DFT results

ordered Si1.5Ge0.5C in #8 | r²SCAN | volume 13.2 Å³/atom
pre-perovskite PbTiO3 in I4/m, -1% uniaxial strain along [110] | PBE | mean electron mass 1.09 m_e
TiNb3O8 in #65 | PBEsol (remark: doubtful: it includes the strain energy of another functional's geometry) | energy of formation -2.73 eV/atom
In6Se7 in #11, +2% [100] uniaxial strain, lateral dimensions fixed | r²SCAN | energy relative to the unstrained cell 2.210 meV/atom | uniaxial stress, positive in tension 1.332 GPa
Mn2YO4 in #15 | SevenNet-0 (machine-learned potential) (remark: not the ground state) | bulk modulus 110 GPa
ordered Si0.5Sn0.5 in #8 | GFN1-xTB (tight binding) | volume 26.8 Å³/atom
wurtzite CdS | PBEsol | elastic constant C33 95.71 GPa | elastic constant C44 15.01 GPa | Poisson's ratio (Hill average) 0.371 | longitudinal speed of sound in a polycrystal 4.188 km/s | transverse speed of sound in a polycrystal 1.893 km/s | elastic Debye temperature 217.9 K; vs experiment: C33 = 93.61 GPa (hexagonal, single crystal, 298 K), C44 = 15.3 GPa (greenockite, single crystal, 298 K, constant electric field), Poisson's ratio = 0.38 (hexagonal, polycrystal, 293 K), longitudinal speed of sound = 4500 m/s (hexagonal, point group 6mm, single crystal, extensional mode), transverse speed of sound = 1.84 km/s (wurtzite), Debye temperature = 215 K (wurtzite, calorimetric, low-temperature limit)
ordered YSc0.5Ga0.5N2 in #10 | PET-OMAD-S+D3(BJ) (machine-learned potential) | energy of formation -1.54 eV/atom
PdPtSi4 in #166, +4.5% shear deformation between [1-100] and [0001] | PBE | density of states within about 0.2 eV of the Fermi level 0.432 states/eV per atom | shear stress -0.422 GPa
NbAuK2O4 in #187 | MACE-MPA-0 (machine-learned potential) | lowest optical phonon at the zone centre (negative if imaginary) -159.3 cm⁻¹
VWSe3Te in #156 | r²SCAN | density of states within about 0.4 eV of the Fermi level 0.196 states/eV per atom | spin polarisation near the Fermi level -6.15 % | largest spin moment on one atom 1.117 μB
ordered Ba0.5Ca0.5SnO3 in #225 | rigid-ion Morse (force field) (remark: without LO-TO splitting) | top optical phonon 874 cm-1